Calculated properties

| crystal | system | functional | remark | Marcus barrier for conduction-band electron capture by the +3 charge state [eV] | hole capture barrier E$_b$ (classical, CCD, initial charge state q = +2) [eV] | ΔE$_b$ for h⁺ capture (Marcus), initial charge state +2 [eV] |
|---|---|---|---|---|---|---|
| sapphire (Al$_2$O$_3$) | Rh at an interstitial site ($\mathrm{Rh_{i}}$), total magnetic moment 0 μB for q = +3 and 1 μB for q = +2, metastable configuration at q = +2 | HSE06 hybrid DFT | such barriers missed their lab check, and real ones can be far lower | 1.26 | 0.86 | 0.68 |